First-principles data

| Compound | Symmetry | Case | Theory | Density of electronic states g(E) within roughly 0.2 eV on either side of the Fermi level [states/eV per atom] | Mean Fermi velocity ⟨v$_{F}$⟩ [10⁵ m/s] | Spin polarization ratio near the Fermi energy [%] | Largest atomic spin magnetic moment [μB] |
|---|---|---|---|---|---|---|---|
| KPrH$_{2}$ | P$\bar{3}$m1 | at a pressure of 1.5 GPa | r2SCAN meta-GGA | 1.060 | 1.578 | 67.99 | 2.446 |